## C₁₃H₁₄MnNO₃ (C2)
r2SCAN+rVV10 results
C44: 5.4 GPa
C55: 5.7 GPa
C66: 6.7 GPa
C15: 1.5 GPa
C25: -0.3 GPa
C35: -1.8 GPa

## MgV₄O₈ (Pm)
r2SCAN+U results
conduction-band effective mass: 4.60 m₀

## Hf₂Pd₃Hg (P4mm)
r2SCAN results
DOS(EF) (with SOC): 0.36 per eV per atom

## Hf₂ZrNi₂ (P4/mbm)
r2SCAN results
volume-specific absorption cross-section σ_abs/V of a small sphere in H₂O (400–700 nm): 18 μm²/μm³
volume-specific absorption cross-section σ_abs/V of a small sphere in H₂O (700–1350 nm): 3.9 μm²/μm³

## CsSrTaS₄ (P2₁/m)
r2SCAN+rVV10 results
energy spacing of the two uppermost valence bands: 0.01 eV

## Ir₂CoGa (Fm3̄m)
r2SCAN results
theoretical density: 16 g cm⁻³

## ScIn₂VO₆ (R3)
r2SCAN+U results
number of electrons in occupied 3d states per V atom: 3.1
vanadium 3d band centre (filled states only, valence band top at zero): -2.09 eV
number of electrons in occupied 2p states per O atom: 5.0
oxygen 2p band centre (filled states only, valence band top at zero): -3.76 eV

## MgBr₂·6H₂O (C2/m)
HSE06 results
calculated VBM–CBM gap: 5.62 eV

## Yb₃YS₆ (P2₁/m)
r2SCAN results
net magnetic moment μ: 0.00 μB/atom

## LaMgCuSn2 (I-4m2)
r2SCAN results
mean imaginary part of the interband dielectric function from 800 to 2500 nm: 22

## Y8BiSb5 (I-4)
r2SCAN+rVV10 results
number of electrons in occupied 5s states per Sb atom: 1.5
normalized first moment of the occupied Sb 5s projected density of states about EF: -9.94 eV
number of electrons in occupied 5p states per Sb atom: 3.8
normalized first moment of the occupied Sb 5p projected density of states about EF: -3.16 eV

## FeRhNbO6 (P42nm)
HSE06 results
calculated Eg (direct): 1.55 eV

## Bi₆MnTe₁₀ (R3̄m)
r2SCAN+rVV10 results
average Bader charge of Bi: 0.77 e
average Bader charge of Mn: 1.01 e
average Bader charge of Te: -0.56 e

## MnSn₂F₆ (C2/c)
r2SCAN+U+rVV10 results
magnitude of the Mn spin magnetic moment with spin-orbit coupling: 4.18 μ_B
total spin moment (SOC included): 5.00 μB per formula unit

## Ti4InBiN2 (P-6m2)
r2SCAN results
worst-axis ρ0λ: 46.7 ×10⁻¹⁶ Ω m²

## Ti₂CrGe₆ (C222)
r2SCAN results
⟨V_Bader⟩(Ti): 10.5 Å^3
⟨V_Bader⟩(Cr): 11.9 Å^3
⟨V_Bader⟩(Ge): 17.8 Å^3